At the r2SCAN with HSE06 band edges level, v_{N} in cesium tetraazidopalladate(II) (P2_1/c) (Wyckoff 4e, x = 0.16, y = 0.68, z = 0.63) (remark: Its formation energy is below zero at every Fermi level, so either the crystal takes up this defect in bulk, or a competing phase that would limit it isn't listed) shows a transition level above valence band (+1/0) of 1.56 eV, a transition level below conduction band (+1/0) of 1.44 eV, a transition level above valence band (0/-1) of 2.69 eV and a transition level below conduction band (0/-1) of 0.31 eV.
At the r2SCAN with HSE06 band edges level, Sn_{In} in ordered In0.5Ga0.5N (Pmc2_1) (at the chemical potentials of the host's decomposition phases) shows a formation energy with Fermi level at valence band top (charge +1) of -1.35 eV and a formation energy with Fermi level at valence band top (charge 0) of 0.23 eV.
According to r2SCAN with HSE06 band edges, v_{In} in diindium trisulfide (R-3c) (under the most favorable growth conditions for the defect) has a formation energy with Fermi level in mid gap of 1.53 eV.
At the DD-RSH-CAM level, v_{Se} in ordered Cd0.25Zn0.75Se (P-43m) shows a transition level above valence band (+2/0) of 1.63 eV and a transition level below conduction band (+2/0) of 1.07 eV.
At the r2SCAN meta-GGA level, Si_{Ge}-v_{Ge} in germanium-I shows a binding energy (positive if they attract) (Si_Ge(0) + v_Ge(-1) → Si_Ge–v_Ge(-1)) of -0.24 eV, a binding energy (positive if they attract) (Si_Ge(0) + v_Ge(-2) → Si_Ge–v_Ge(-2)) of -0.26 eV and a binding energy (positive if they attract) (Si_Ge(0) + v_Ge(-3) → Si_Ge–v_Ge(-3)) of -0.23 eV.
According to r2SCAN+rVV10 with HSE06 band edges, Eu_{Sn} in ilmenite-type SnTiO3 (R-3) (under the most favorable growth conditions for the defect) has a formation energy with Fermi level at valence band top (charge +1) of 1.15 eV and a formation energy with Fermi level at valence band top (charge 0) of 1.20 eV.
At the r2SCAN+U level, the RuNiF6 (01-12) surface (R-3) (top layer half a plane of F, then 2 F, NiRu, 2 F, 2 F and 2 F, from the bulk band edges) shows an electron affinity of 6.80 eV.
At the HSE06 hybrid DFT level, the dineodymium tritelluride (101) surface (Pnma) (top layer Te, then Te and Te, from the bulk band edges) (remark: 4f levels left out) shows an electron affinity of 5.17 eV.
At the r2SCAN meta-GGA level, the Al2Zr3O (100) surface (P4_132) (top layer Zr, then Al) shows a work function of 3.47 eV.
At the HSE06 hybrid DFT level, v_{Pt} in TiPt3Na4O8 (C2/m) (Wyckoff 4e, x = 0.25, y = 0.25, z = 0) (remark: further charges may be stable) shows a transition level above valence band (-1/-2) of 0.71 eV and a transition level below conduction band (-1/-2) of 1.45 eV.
At the r2SCAN+rVV10 with HSE06 band edges level, Te_{Cd} in ordered Mg0.5Cd0.5Te (Pmn2_1) shows a zero phonon line (hole capture at charge -2) of 1.37 eV, a relaxation energy (hole capture at charge -2) of 0.35 eV, a mean phonon energy (hole capture at charge -2) of 19 meV, a lower bound on the Huang Rhys factor (hole capture at charge -2) of 18.7, a classical barrier to nonradiative capture (hole capture at charge -2) of 0.74 eV and an emission peak if radiative (hole capture at charge -2) of 1.02 eV.
At the r2SCAN+rVV10 level, Ni5AlSe2 (I4/mmm) shows a formation energy of -0.43 eV/atom.